Computed values

## gas-phase dissociative ionization e⁻ + Ir(iPr-amd)(CO) → Ir(iPr-amd) + CO⁺ + 2 e⁻, iPr-amd: N,N'-diisopropylacetamidinato
r2SCAN-D4//ωB97X-D3(BJ) results
remark: not checked against measurements
thermochemical threshold energy at 0 K: 17.41 eV

## gas-phase dissociative ionization e⁻ + AlH3(SMe2) → AlH2(SMe2) + H⁺ + 2 e⁻
B2GP-PLYP-D3(BJ)//ωB97X-D3(BJ) results
remark: not checked against measurements
thermochemical threshold energy at 0 K: 17.16 eV

## the gas-phase dissociative ionization e⁻ + ZnMe(NHMe) → ZnMe + NHMe⁺ (rearranged) + 2 e⁻
PBE0-D3(BJ)//ωB97X-D3(BJ) results
remark: not checked against measurements
thermochemical threshold energy at 0 K: 9.18 eV

## gas-phase DEA channel Ni(CO)₂(py) + e⁻ → Ni(CO)₂⁻ + py, py: pyridine
B2GP-PLYP-D3(BJ)//ωB97X-D3(BJ) results
remark: not checked against measurements; the double hybrid and the other functionals disagree; spin-contaminated
thermochemical threshold energy at 0 K: 2.75 eV

## the gas-phase dissociative electron attachment e⁻ + SiF3Cl → SiF2Cl⁻ + F
CCSD(T)//ωB97X-D3(BJ) results
remark: not checked against measurements
thermochemical threshold energy at 0 K: 4.34 eV

## gas-phase ion-pair formation e⁻ + Si(SiMe3)Cl2 → SiCl2⁻ + SiMe3⁺ + e⁻
CCSD(T)//ωB97X-D3(BJ) results
remark: not checked against measurements
thermochemical threshold energy at 0 K: 6.86 eV

## the gas-phase ion-pair formation e⁻ + SnF2Cl2 → SnF2Cl⁺ + Cl⁻ + e⁻
ωB97M-V//ωB97X-D3(BJ) results
remark: not checked against measurements
thermochemical threshold energy at 0 K: 9.50 eV

## gas-phase ion-pair formation e⁻ + TiCp(NH2)2 → TiCp(NH2)⁺ + NH2⁻ + e⁻
ωB97M-V//ωB97X-D3(BJ) results
remark: not checked against measurements
thermochemical threshold energy at 0 K: 9.19 eV

## gas-phase dissociative electron attachment e⁻ + InH(NEtMe) → In(NEtMe)⁻ + H
CCSD(T)//ωB97X-D3(BJ) results
remark: not checked against measurements
thermochemical threshold energy at 0 K: 0.90 eV

## gas-phase dissociative ionization e⁻ + Si2H5(NiPr2) → SiH3SiHN(CH(CH3)2)2⁺ + H + 2 e⁻, parent molecule: (diisopropylamino)disilane
CCSD(T)//ωB97X-D3(BJ) results
remark: not checked against measurements
thermochemical threshold energy at 0 K: 9.40 eV

## EI fragmentation of gaseous Zn(NH₂) to Zn⁺ (Zn(NH₂) + e⁻ → Zn⁺ + NH₂ + 2e⁻)
CCSD(T)//ωB97X-D3(BJ) results
remark: not checked against measurements
thermochemical threshold energy at 0 K: 10.43 eV

## gas-phase dissociative electron attachment e⁻ + Si2Me6 → SiMe2(SiMe3)⁻ + CH3
B2GP-PLYP-D3(BJ)//ωB97X-D3(BJ) results
remark: not checked against measurements
thermochemical threshold energy at 0 K: 2.61 eV

## PF₃⁻ formation from gaseous IrCl(PF₃) by electron-induced ion-pair dissociation, leaving IrCl⁺
B2GP-PLYP-D3(BJ)//ωB97X-D3(BJ) results
remark: not checked against measurements
thermochemical threshold energy at 0 K: 11.98 eV

## electron ionization of gaseous C₂F₅CH₂OH with neutral loss of CF₃CF₂CH₂ to leave OH⁺ and 2 free electrons, parent molecule: 2,2,3,3,3-pentafluoro-1-propanol
PBE0-D3(BJ)//ωB97X-D3(BJ) results
thermochemical threshold energy at 0 K: 16.82 eV

## the gas-phase dissociative ionization e⁻ + nPrNH2 → CH3CH2CHNH2 + H⁺ + 2 e⁻, parent molecule: propylamine
PBE0-D3(BJ)//ωB97X-D3(BJ) results
thermochemical threshold energy at 0 K: 17.32 eV

## gas-phase ion-pair formation e⁻ + TiCl3(OtBu) → TiCl2(OtBu)⁺ + Cl⁻ + e⁻
PBE0-D3(BJ)//ωB97X-D3(BJ) results
remark: not checked against measurements
thermochemical threshold energy at 0 K: 8.33 eV

## gas-phase ion-pair formation e⁻ + Sc(vinyl)Cl2 → Sc(vinyl)Cl⁺ + Cl⁻ + e⁻
PBE0-D3(BJ)//ωB97X-D3(BJ) results
remark: not checked against measurements
thermochemical threshold energy at 0 K: 8.00 eV

## gas-phase ion-pair formation e⁻ + ZnCl(dmp) → ZnCl⁻ + dmp⁺ (rearranged) + e⁻, dmp: 3-dimethylaminopropyl
r2SCAN-D4//ωB97X-D3(BJ) results
remark: not checked against measurements
thermochemical threshold energy at 0 K: 6.47 eV

## gas-phase dissociative electron attachment e⁻ + ZnMe(NiPr2) → Zn(NiPr2) + CH3⁻
B2GP-PLYP-D3(BJ)//ωB97X-D3(BJ) results
remark: not checked against measurements
thermochemical threshold energy at 0 K: 3.25 eV

## electron-induced heterolytic cleavage CBr₂ → CBr⁺ + Br⁻ in the gas phase
B2GP-PLYP-D3(BJ)//ωB97X-D3(BJ) results
remark: not checked against measurements
thermochemical threshold energy at 0 K: 8.11 eV

## electron-impact fragmentation of BOI gas into the anion BO⁻ and the atomic cation I⁺
ωB97M-V//ωB97X-D3(BJ) results
remark: not checked against measurements
thermochemical threshold energy at 0 K: 11.29 eV

## gas-phase dissociative ionization e⁻ + nPrOH → CH3CH2CHOH⁺ + H + 2 e⁻, parent molecule: 1-propanol
CCSD(T)//ωB97X-D3(BJ) results
thermochemical threshold energy at 0 K: 10.57 eV

## gas-phase negative ion formation via e⁻ + Ru(O)H₂ → RuH₂⁻ + O
B2GP-PLYP-D3(BJ)//ωB97X-D3(BJ) results
remark: not checked against measurements
thermochemical threshold energy at 0 K: 4.33 eV

## gas-phase dissociative electron attachment e⁻ + CuCp(NH3) → Cu(NH3) + Cp⁻
ωB97M-V//ωB97X-D3(BJ) results
remark: not checked against measurements
thermochemical threshold energy at 0 K: 1.49 eV

## neutral loss of OH on electron ionization of gaseous SiOF(OH) (products: SiOF⁺ + OH + 2 e⁻)
CCSD(T)//ωB97X-D3(BJ) results
remark: not checked against measurements
thermochemical threshold energy at 0 K: 15.38 eV

## gas-phase dissociative electron attachment e⁻ + SiH3(hfac) → SiH3 + hfac⁻, hfac: hexafluoroacetylacetonato
PBE0-D3(BJ)//ωB97X-D3(BJ) results
remark: not checked against measurements
thermochemical threshold energy at 0 K: -0.04 eV

## the gas-phase dissociative ionization e⁻ + Si(O)HMe → Si(O)Me + H⁺ + 2 e⁻
ωB97M-V//ωB97X-D3(BJ) results
remark: not checked against measurements
thermochemical threshold energy at 0 K: 17.03 eV

## OH⁻ formation from gaseous ReO(OH) by electron-induced ion-pair dissociation, leaving ReO⁺
B2GP-PLYP-D3(BJ)//ωB97X-D3(BJ) results
remark: not checked against measurements; a ground state's spin is unsure
thermochemical threshold energy at 0 K: 12.10 eV

## fragmentation of gaseous (CF₃)₂CHOH into CF₃CHOH and CF₃⁻ upon electron capture, parent molecule: hexafluoroisopropanol
PBE0-D3(BJ)//ωB97X-D3(BJ) results
remark: not checked against measurements
thermochemical threshold energy at 0 K: 2.07 eV

## gas-phase dissociative ionization e⁻ + ZrCl3(StBu) → ZrCl3 + StBu⁺ (rearranged) + 2 e⁻
B2GP-PLYP-D3(BJ)//ωB97X-D3(BJ) results
remark: not checked against measurements
thermochemical threshold energy at 0 K: 10.14 eV

## gas-phase DEA reaction TiCl₃(NH₂) + e⁻ → TiCl₂(NH₂) + Cl⁻
PBE0-D3(BJ)//ωB97X-D3(BJ) results
remark: not checked against measurements
thermochemical threshold energy at 0 K: 0.43 eV

## gas-phase DEA reaction ZrF₄(PH₃) + e⁻ → ZrF₃(PH₃) + F⁻
r2SCAN-D4//ωB97X-D3(BJ) results
remark: not checked against measurements
thermochemical threshold energy at 0 K: 3.36 eV